Calculated properties

MACE-MPA-0 (machine-learned potential) predicts that TiSnO4 (Pmma) has a formation energy per atom of -2.28 eV per atom.
optB88-vdW gives PbSnSSe (R3m) a polycrystalline shear modulus in the Voigt-Reuss-Hill approximation of 18.18 GPa, an aggregate Young's modulus Y (VRH) of 46.73 GPa, an elastic modulus C11 of 78.05 GPa, an elastic modulus C12 of 23.39 GPa, an elastic modulus C13 of 24.65 GPa and an elastic modulus C33 of 40.83 GPa.